Calculations on RbZnAlBr₆ (P312) with PET-OMAD-S (machine-learned potential) yield a bulk elastic modulus of 17 GPa.